DFT results

ωB97M-V//ωB97X-D3(BJ) gives gaseous AlH(NHMe)⁻ (anion of: hydrido(methylamido)aluminium) a ground-state spin multiplicity of 1. rev-vdW-DF2 gives MoO2Br2* on H-precovered Mo(110), 10.7 H nm⁻² (1.12 nm² surface supercell) (remark: this method missed its lab check on clean surfaces; it may split as it lands) an adsorption energy (negative if bound) of -4.37 eV and a change in adsorption energy from the clean surface (positive if weaker) of 1.06 eV. r²SCAN gives the complex stacking fault (CSF) on (111) in Cu3Pd (Pm-3m) (R = 1/6[11-2]) (remark: this method missed its lab check) a fault energy of 116 mJ/m². HSE06 + Boltzmann transport with a constant mean free path predicts that Cd2Rb5Tl11 (Amm2) (geometry optimized at the r²SCAN level, axis convention a < c < b) (remark: the same calculation in r2SCAN missed its lab check; it may really have a gap in this method; may not be converged; so anisotropic that a polycrystal's value can lie far from the mean; numerically unsure, as it hardly conducts in one direction) has an ordinary weak-field Hall coefficient at 295 K (negative if electron-like) (field along a) of 98.8 ×10⁻¹⁰ m³/C, an ordinary weak-field Hall coefficient at 295 K (negative if electron-like) (field along b) of 53.4 ×10⁻¹⁰ m³/C, an ordinary weak-field Hall coefficient at 295 K (negative if electron-like) (field along c) of 73.4 ×10⁻¹⁰ m³/C and an ordinary weak-field Hall coefficient at 295 K (negative if electron-like) (averaged over directions) of 75.2 ×10⁻¹⁰ m³/C. PBE0-D3(BJ)//ωB97X-D3(BJ) predicts that e + CoCl2(C2H4) → Cl + CoCl(C2H4)+ + 2e (dissociative ionization, gas phase) (remark: not checked against measurements) has a thermochemical threshold energy at 0 K of 11.14 eV. r2SCAN ΔSCF predicts that a tellurium atom occupying an oxygen lattice site in monoclinic Ga2O3 (charge 0, on the O site with 3 Ga at 1.84 to 1.94 Å, atom: Ga with 3 O at 1.82 to 1.85 Å and 1 Te at 2.43 Å, 2.4 Å from the defect) (remark: such values missed their lab check, which had only other elements) has a core-level Ga 2p binding-energy shift (relative to the same site in the perfect crystal) of 0.14 eV, a core-level Ga 2p binding-energy shift (relative to the mean over Ga's sites in the perfect crystal) of 0.19 eV, an initial-state part of the Ga 2p shift (relative to the same site in the perfect crystal) of 0.57 eV and a final-state (screening) part of the Ga 2p shift (relative to the same site in the perfect crystal) of -0.43 eV. ωB97X-D3(BJ) gives the gas-phase reaction CH3C(O)OH + Si(CH3)(OSiH3)3 → CH4 + Si(OSiH3)3(OC(O)(CH3)) (second reactant: a molecular model of a methyl; surface modeled: a low-k organosilicate) a H-O distance (reacting bond in the first reactant) of 0.97 Å, a H-O Mayer bond order (reacting bond in the first reactant) of 0.95, a Si-C distance (reacting bond in the second reactant) of 1.84 Å, a Si-C Mayer bond order (reacting bond in the second reactant) of 1.22 and a Hirshfeld charge on the Si at the reaction site in the second reactant of 0.57 e. r2SCAN on r2SCAN+rVV10 geometries gives a C atom (bonded to H and 2 C; one of 5 alike) of intact adsorbed benzaldehyde on non-crystalline Al2O3 carrying 7.2 OH per nm² of surface (surface concentration Γ = 0.90 nm⁻²) (remark: one small patch, and a learned potential made the glass; the surface is metastable, as it has a lower form) a Bader charge of C (ground state) of -0.02 e and a range of the initial-state C 1s shifts over the like atoms (highest less lowest) of 0.42 eV. ωB97M-V//PBE0-D3(BJ) gives the gas-phase reaction cyclo[CH2CH2CH2CH2CH2] → cyclo[CH2CH2CH2CHCH] + H2 (remark: this method missed its lab check on main-group barriers) an activation enthalpy at 298 K (one step) of 483.7 kJ/mol. r2SCAN+rVV10 predicts that antipolar o-Hf0.5Zr0.5O2 (Pbca) with Si substituted at 6.25% of the cation sites (in-plane lattice fixed to the polar phase's (001) plane at +2% biaxial strain, most stable orientation of this phase, one Hf15Zr15Si2O64 special quasirandom structure) (remark: not checked against measurements) has an energy relative to the monoclinic film of 95.4 meV per formula unit. ωB97M(2)//PBE0-D3(BJ) gives the gas-phase reaction TiCpCl3 → TiCpCl2 + Cl a bond dissociation enthalpy at 298 K of 359.7 kJ/mol. HSE06 (relaxed in HSE06) gives F on O's site in amorphous InGaZnO4 (cooled at 270 K/ps) (at an O site originally bonded to Ga at 1.88 Å, In at 2.08 Å, Zn at 2.28 Å, In at 2.36 Å) (remark: a learned potential made the glass; not checked against measurements; one site in one model) a reaction energy of filling the O vacancy (negative if favourable) (from ½F2, charge 0 when empty and +1 when filled, Fermi level at the conduction band minimum) of -3.75 eV and a reaction energy of filling the O vacancy (negative if favourable) (from ½F2, charge +2 when empty and +1 when filled, Fermi level at the conduction band minimum) of -4.33 eV.